Calculated properties

compound; case; method; length of the H–As bond at the defect center in a supercell of 64 lattice sites with single-k-point sampling [Å]
cubic gallium(III) arsenide; zinc atom occupying a gallium lattice site complexed with hydrogen in an interstitial position, charge state 0, C_3v symmetry; RPBE at r2SCAN's lattice; 1.533